DFT results

Compound	Space group	Case	Functional	Remark	Result
Mg2LaTaO6	R-3	+3% [11-20] uniaxial strain, lateral dimensions fixed	HSE06	doubtful	hole mass (harmonic mean over directions) 2.555 m_e
ZrTiPd2Si2	R3m	(11-20)-plane biaxial strain: +2.4%, cell clamped out of plane	r²SCAN	-	hole mass (harmonic mean over directions) 0.685 m_e; median energy of the optical transitions 2.711 eV; energy relative to the unstrained cell 20.73 meV/atom; mean in-plane stress, positive in tension 7.517 GPa
C4H9NO4Se	Pc	at 4.5 GPa	r2SCAN+D3(BJ)-ATM	-	hole mass (harmonic mean over directions) 1.362 m_e
CsTaAs2O8	C2/m	-	HSE06	doubtful	hole mass (harmonic mean over directions) 4.241 m_e
ordered Cd0.5Zn0.5Te	Pna21	-	mBJ	-	hole mass (harmonic mean over directions) 0.376 m_e
V2O5	P-1	-	LDA	doubtful	hole mass (harmonic mean over directions) 2.859 m_e
InGaS3	Cmc21	-1% axial strain in the [001] direction	rev-vdW-DF2	-	hole mass (harmonic mean over directions) 0.771 m_e; energy relative to the unstrained cell 0.817 meV/atom; uniaxial stress, positive in tension -1.055 GPa
CaSn2S3	P-3m1	-	PBEsol	-	hole mass (harmonic mean over directions) 0.178 m_e; shear modulus (Hill average) 33.62 GPa; Young's modulus (Hill average) 85.31 GPa; elastic constant C11 101.6 GPa; elastic constant C12 33.13 GPa
C22H24S2	P-1	-	HSE06+D3	doubtful	hole mass (harmonic mean over directions) 3.929 m_e
chalcostibite CuSbS2	-	at 3 GPa	r²SCAN	-	hole mass (harmonic mean over directions) 3.240 m_e
XeF2	I4/mmm	+1.5% axial strain in the [001] direction	mBEEF	-	hole mass (harmonic mean over directions) 2.085 m_e
C6H6F8O6	C2/c	at 3 GPa	rVV10	-	hole mass (harmonic mean over directions) 2.187 m_e
Ca5N2SeS	Cm	-	PBEsol	doubtful	hole mass (harmonic mean over directions) 0.654 m_e
Cs3Au2I	P4/mmm	-	vdW-DF2	-	hole mass (harmonic mean over directions) 0.464 m_e; shear modulus (Hill average) 6.92 GPa; Young's modulus (Hill average) 17.51 GPa; elastic constant C11 23.07 GPa; elastic constant C12 7.28 GPa
Be3CdHg3S7	R3m	-	r²SCAN	-	hole mass (harmonic mean over directions) 0.371 m_e
Ba2Si3O8	P21	(001) plane strained biaxially by -0.75%	PBEsol+D3(BJ)	doubtful	hole mass (harmonic mean over directions) 4.610 m_e